Calculated properties

[DFT-LDA] Sr2Ag3Au3Ga8 (Immm) (remark: doubtful: it includes the strain energy of another functional's geometry): energy of mixing ΔE_mix (reference states: SrAg3Ga4 and SrAu3Ga4, both in space group P4/mmm) = -1.016 meV/atom